Calculated properties

| Crystal | Case | Functional | Minimum O–Cu separation [Å] | Bader charge on the oxygen solute [e] | Atomic volume of the O solute (Voronoi) [Å3] |
|---|---|---|---|---|---|
| fcc-Cu bicrystal with interstitial O at the asymmetric Σ27 (1 $\bar{4}$ 1)/($\bar{1}$1 $\bar{4}$ 5) interface, 35.4° misorientation | site ranked 83 of 91 from the most stable by a learned potential, 1.23 solute atoms per nm² | r²SCAN | 1.92 | -1.12 | 8.9 |